Computed values

## tetragonal Mg-Ru-Ga compound MgRu2Ga2 (space group P4/mbm)
r2SCAN results
bare plasma frequency ωpl: 2.44 eV
rms Fermi velocity ⟨v_F²⟩^(1/2): 3.00 ×10⁵ m/s
λ × ρ0: 26.5 ×10⁻¹⁶ Ω m²
lowest plasma frequency ωp: 2.36 eV
largest principal value of ωp: 2.60 eV
product of bulk resistivity and mean free path (ρ0λ) along the optimal axis: 23.5 ×10⁻¹⁶ Ω m²